Within r2SCAN+rVV10, the reaction Y-O + NH3 → Y-NH2 + H-O of one molecule with one Y-O bond in vitreous Y<sub>2</sub>O<sub>3</sub> (saddle point, typical Y–O bond of 2.44 Å (attacked Y: 6 O, leaving O: 4 Y at 100°, 106°, 142° to the bond)) (remark: a learned potential made the glass; other bonds change too; the attacked bond doesn't fully break) is found to have a Bader charge of the attacked Y of 2.18 e, a Bader charge of the leaving O of -1.41 e, a Bader charge of the molecule's N of -1.52 e and a Bader charge of the transferred H of 0.49 e.
4H-SiC(0001), with one H on each top Si atom, after replacing 1.0 H per nm² by Cl (0.98 nm² cell) was studied in HSE06//r2SCAN+rVV10 (remark: on the hexagonally stacked one of this polytype's two terraces; r2SCAN+rVV10 missed its lab check on level shifts), where its highest occupied level of the slab's upper half (relative to vacuum) equals -6.93 eV and its lowest unoccupied level of the slab's upper half (relative to vacuum) equals -3.27 eV.
Within r2SCAN+rVV10, the reaction Si-OH + H2S → Si-SH + H2O of one molecule with one Si-OH bond in amorphous SiO2 with one OH group to six Si (modelled as Si36O75H6) (at one 1.61 Å bond picked as typical, with the attacked Si bonded to 4 O, and the leaving O to 1 H and 1 Si at an angle of 120° to the bond) (remark: not checked against measurements; the glass is a bond-switching model) is found to have an energy of the molecule beside the bond before it reacts (relative to the free gas and the empty glass) of -0.50 eV.
Cleavage through a sheet of Sc on Ir sites in the (111) plane of Ir (Fm-3m) (3.91 Sc per nm² or 1 per 4 primitive cells of the plane, neutral cell, cut between atomic planes 2.22 Å apart, with Sc on the relaxed surface after cleaving) was studied in DFT-r2SCAN, where its Bader charge of Sc equals 1.66 e, its shortest Sc-Ir distance equals 2.75 Å and its height of Sc above the outermost host atom equals 0.42 Å.
An ordered monolayer of the carboxylic acid C5H10O2 (R-COOH → RCOO* + ½ H2, R = butyl) on bare Re(0001) surface (5.08 molecules per square nanometre, with 1 in the computational cell) was studied in BEEF-vdW on rev-vdW-DF2 geometries (remark: this kind of calculation missed its lab check; such changes were mostly too negative), where its change in work function on coating equals -1.71 eV.
La-doped antipolar orthorhombic Pbca Hf<sub>0.5</sub>Zr<sub>0.5</sub>O<sub>2</sub> with 12.5% La on the cation sites and 3.12% charge-compensating O vacancies on the O sites (lattice-matched to the polar phase's (001) plane under +2% biaxial strain, own minimum-energy orientation, cation disorder from a single Hf<sub>14</sub>Zr<sub>14</sub>La<sub>4</sub>O<sub>62</sub> SQS) was studied in HSE06 on r2SCAN+rVV10 geometries (remark: not checked against measurements), where its calculated band gap (counting any defect levels) equals 5.29 eV.
Within B2GP-PLYP-D3(BJ)//ωB97X-D3(BJ), the gas-phase ion-pair formation e⁻ + SbMe2(tBu) → SbMe(tBu)⁺ + CH3⁻ + e⁻ (remark: not checked against measurements) is found to have a thermochemical threshold energy at 0 K of 9.69 eV.
Within r2SCAN molecular dynamics, the recoil ejection of GeF3 from the surface of F/Ge(100) at a coverage of 15.6 nm⁻² (substrate initially bare with p(2×2) buckled dimers) (one run with GeF<sub>3</sub> recoiling as a unit at an initial 3.807 eV along the outward normal, bound to the surface by 1 Ge–Ge bond, its Ge starting 1.12 Å below the uppermost atom, 1.28 nm² supercell at 0 K) is found to have a force pulling the GeF3 back (at 24.39 fs) of 2.07 eV/Å, a force pulling the GeF3 back (at 50.54 fs) of 1.87 eV/Å, a force pulling the GeF3 back (at 79.96 fs) of 1.54 eV/Å, a force pulling the GeF3 back (at 125.73 fs) of 0.80 eV/Å and a force pulling the GeF3 back (at 184.57 fs) of 0.16 eV/Å.
Within DFT-r2SCAN, an Ag atom occupying an Pd site in amorphous Pd<sub>80</sub>Si<sub>20</sub> (arithmetic mean over sites) (remark: not checked against measurements; a learned potential made the glass; some hops differ from the host atom's; only 2 sites gave a value; sites were chosen for an easy hop of the host's atom) is found to have a binding energy to a neighbouring Pd vacancy (positive if they attract) of 0.11 eV.
The etch step (*Ge)(*Si)(*SiH)Ge(OH) + H2O(g) + H2O(g) → (*Ge)(*Si)Ge(OH)2 + *SiH2 + H2O(g) (H2O breaking the Ge-Si dimer bond, with a second H2O as the proton's relay) on (2×1) Si<sub>0.5</sub>Ge<sub>0.5</sub>(100) with one hydrogen atom chemisorbed on each atom of the surface dimers (reacting Ge (pre-reaction bonds Ge–O 1.81, Ge–Si 2.40/2.48, Ge–Ge 2.45 Å), 2.48 Å bond broken, 1.22 nm² slab cell) was studied in RPBE//r2SCAN+rVV10 (remark: not checked against measurements; one random arrangement of the alloy), where its co-adsorption energy of both molecules before reaction (negative if bound) equals -0.10 eV, its reaction energy (from the separated reactants to the separated products) equals 0.23 eV, its reaction energy (from the separated reactants to the adsorbed products, before desorption) equals 0.13 eV and its desorption energy of the gaseous product equals 0.10 eV.
A Li atom occupying an Al lattice site next to a Zn atom occupying an Al lattice site (Li<sub>Al</sub>–Zn<sub>Al</sub>) in wurtzite AlN (charge-state-specific ground-state geometry) was studied in DFT-HSE06 (remark: the pair may not be bound; not checked against measurements), where its transition level above the valence band top at a hydrostatic volume change of -1.5% (-1/-2) equals 1.652 eV, its transition level above the valence band top at a hydrostatic volume change of +1.5% (-1/-2) equals 1.655 eV, its transition level above the valence band top at -2% biaxial strain in the (001) plane (-1/-2) equals 1.876 eV, its transition level above the valence band top at +2% biaxial strain in the (001) plane (-1/-2) equals 1.448 eV, its transition level above the valence band top at -1% strain under uniaxial stress along [100] in the most favourable orientation (-1/-2) equals 1.708 eV and its transition level above the valence band top at +1% strain under uniaxial stress along [100] in the most favourable orientation (-1/-2) equals 1.631 eV.
Co replacing Al at the Σ9 (221) symmetric tilt boundary about [1-10] in CsCl-type RuAl (0.80 nm² per solute atom) was studied in DFT-PBEsol (remark: not checked against measurements; the fracture surfaces are metastable), where its Rice-Wang change in the work of separation per solute atom (negative if embrittling) (solute at its most stable site on either fracture surface) equals 0.33 eV.